DFT results

Q: What does r2SCAN on HSE06 geometries give for Ti on the La site in A-type La$_{2}$O$_{3}$ (charge +2, spin 1/2, about Cs symmetry, nucleus: La with 7 O at 2.34 to 2.80 Å, 2.8 Å from the atom with the most spin, mean of 2 alike) (remark: the isotropic part lacks core polarization)?
A: The A$_{iso}$(¹³⁹La) is -11.8 MHz and the anisotropic HF constant b of ¹³⁹La (defined by A∥ = a + 2b) is -1.18 MHz.

Task: estimate the DFT (r2SCAN) result for Si vacancy diffusion in TiSi$_{2}$ in Cmcm, orthorhombic (self-diffusion, lattice parameters a < c < b).
Answer: relaxation volume in the lowest-energy state -3.3 Å3 and relaxation volume at the saddle point -4.9 Å3

Task: estimate the LDA + Kubo-Greenwood on PBEsol geometries result for random substitution of iridium by sulfur in Ir in Fm-3m, cubic (c = 2.9/100 per lattice site, no phonons, direction-averaged) (remark: not fully relaxed).
Answer: residual electrical resistivity 14.3 μΩ-cm and concentration-normalised residual resistivity of the defects 5.0 μΩ cm per % of sites

Task: estimate the r2SCAN+rVV10 result for the polar Pca2₁ phase of HfO$_{2}$ with 3.12 cat.% Be and compensating vacancies on 1.56% of O sites (film orientation (001), biaxial strain +2%, one Hf$_{31}$BeO$_{63}$ SQS, switching path: uniform, polar ↔ spacer layer swap) (remark: not checked against measurements; the path passes a structure below both polar states).
Answer: polarisation switching barrier 30.6 meV per formula unit

Q: What does PBEsol on rescaled r2SCAN geometries give for an additional O atom in a-Ru$_{80}$P$_{20}$ (single-cell value, strongest binding site, Ru neighbor distances 1.97/2.01/2.01/2.04 Å, w/o ZPE) (remark: not checked against measurements; a learned potential made the glass)?
A: The energy of solution per solute atom at the most favorable site with respect to gas-phase triplet O$_{2}$ is -0.60 eV.

Task: estimate the r2SCAN+rVV10 result for the ligand transfer F* + Al(CH3)3 → CH3* + AlF(CH3)2, which hands CH3 to a top Hf atom (originally bonded to 5 F and 3 O; already with 1 CH3 in place of as many F) on fluorinated m-HfO$_{2}$(-111) with 18.3 F/nm² (lateral cell area of 1.31 nm²) (remark: the starting surface has a lower form; the surface is metastable, as it has a lower form).
Answer: r(C-Hf) at the TS, bond formed 2.59 Å, r(Al-F) at the TS, bond formed 1.92 Å, aluminum-carbon distance in the transition-state geometry, for the bond that breaks 2.10 Å, fluorine-hafnium distance in the transition-state geometry, for the bond that breaks 2.06 Å and lower bound on the imaginary frequency of the transition state 266 cm^-1

Q: What does HSE06 (relaxed in HSE06) give for F-doped amorphous In-Zn-O (one F_O, In:Zn = 1:1) (remark: a learned potential made the glass; not checked against measurements; the sites that gave a value needn't be typical; some of the neutral vacancies are shallow in r2SCAN, and may ionise in a larger cell)?
A: The standard deviation over sites of the Fermi level, counted upwards from the conduction band minimum, at which the ion takes two electrons and parts into a neutral O vacancy and a distant ion (charge +1) is 0.24 eV.

Task: estimate the RPBE ΔSCF on r2SCAN+rVV10 geometries result for a surface Ta atom (bonded to 5 N, and to Cl of the adsorbate; 0.6 Å below the adsorbate-free surface's top heavy atom; one of 3 alike) beside reacted InCl3 (split into Cl2In (on Ta) and Cl (on Ta)) on bare cubic TaN(100), distorted (coverage 0.65 per nm²) (remark: its lab check passed, but had no case like this; the thin slab distorts; the surface is metastable, as it has a lower form; the slab is probably too thin, so it may be 0.4 eV off; its calibration, in a metal, may not carry over; other products may be lower).
Answer: binding energy of the Ta 4f7/2 photoemission line (zero at the Fermi level, calibrated using one measured line) 23.93 eV

Q: What does HSE06 on r2SCAN geometries give for a Ga atom (bonded to 4 O; 3.05 Å from the defect) at interstitial H (charge -1; as H on metal; nearest metals Zn at 1.7 Å, Zn at 1.8 Å, Ga at 3.0 Å, Ga at 3.1 Å and Ga at 3.1 Å) in amorphous Ga-Zn oxide (Ga:Zn = 1:1) (remark: such values missed their lab check; a learned potential made the glass; usually not the lowest form at this charge)?
A: The ⁷¹Ga QCC (C_Q) is 15.1 MHz.

Q: What does r2SCAN+rVV10//rev-vdW-DF2 give for SiHCl$_{3}$* → SiHCl$_{2}$* + Cl* on Si-terminated tetragonal MoSi$_{2}$(112) with 8.1 Cl/nm² preadsorbed (simulation cell of 1.24 nm² in the surface plane) (remark: the same calculation in rev-vdW-DF2 missed its lab check on clean surfaces' barriers; the layer has a lower arrangement that the search missed; the surface itself rearranges; the layer rearranges into a higher form than its reference, and a lower one may exist; may include a further rebuilding of the surface)?
A: The saddle-point energy with respect to the gaseous reactant is 2.59 eV.

Q: What does r2SCAN-D4/SMD//B3LYP-D4 give for the reaction GeH$_{3}$-OH + H2O (Ge–O cleavage, aq) (associative reaction in pure water with 3 more waters included explicitly) (remark: this method missed its lab check; the change with temperature is unreliable)?
A: The log10 of the per-bond transition state theory rate in s⁻¹ at 80 °C in pure H2O is -0.6 and the log10 of the per-bond transition state theory rate in s⁻¹ at 160 °C in pure H2O is 0.5.

Task: estimate the optB88-vdW//rev-vdW-DF2 result for decomposition of adsorbed Mo(C$_{6}$H$_{6}$)$_{2}$ to adsorbed Mo(C$_{6}$H$_{6}$) and adsorbed C$_{6}$H$_{6}$ on Mo(110) with 4.6 preadsorbed O atoms per nm² (simulation cell of 1.75 nm² in the surface plane) (remark: the same calculation in rev-vdW-DF2 missed its lab check on clean surfaces' barriers; the path may rise further; only an estimate, as no saddle converged).
Answer: reaction barrier measured from the adsorbed reactant 0.76 eV

Task: estimate the ωB97M-V/SMD//B3LYP-D4 with no outer waters result for [AsO$_{3}$(H$_{3}$SiO$_{4}$)]2- (solvent: water) (tetrahedral, singlet, ligand bound by 1 O, protonated at O ×3; ligand, in any protonation state: silicate).
Answer: As–O(ligand) WBI 0.56, lowest arsenic–oxido Wiberg bond order 0.98 and highest Wiberg bond index between arsenic and an oxo oxygen 1.08

Task: estimate the r2SCAN on r2SCAN+rVV10 geometries result for a free-standing (101) film of 8 cation layers cut from polar orthorhombic (Pca21) ZrO2 (polar axis c, with 3 × (O replaced by NH) on each face per 37 Å² cell) (remark: not checked against measurements).
Answer: energy of the parent bulk crystal relative to the bulk monoclinic (P21/c) phase 50.0 meV per cation

Q: What does DFT (r2SCAN) give for vacancy-assisted La migration in NbSi$_{2}$ in P6$_{2}$22, hexagonal (substitutional on the Si site, paired with a Si vacancy, chemical potentials limited by the elemental phases or spontaneous vacancy formation, competing compounds neglected) (remark: this method missed its lab check; diffusion in real samples may be far faster)?
A: The activation energy for diffusion including vacancy formation in the niobium-rich limit is 1.35 eV and the activation energy for diffusion including vacancy formation in the silicon-rich limit is 2.15 eV.

Q: What does transition-state theory on RPBE//r2SCAN+rVV10 give for the reaction Ga(CH3)3(g) → Ga(CH3)2* + CH3* (dissociative adsorption) at the two atoms of one dimer (bare As and bare As) on clean AlAs(001) with the c(4×4)β reconstruction (mid-block dimer, 1.28 nm² periodic cell) (remark: r2SCAN+rVV10 missed its lab check on barriers; a lower path may exist)?
A: The log10 r (r in s⁻¹ per free site), from the gas phase at 1 Torr and 400 °C is -13.8, the log10 r (r in s⁻¹ per free site), from the gas phase at 1 Torr and 550 °C is -11.2 and the log10 r (r in s⁻¹ per free site), from the gas phase at 1 Torr and 700 °C is -9.4.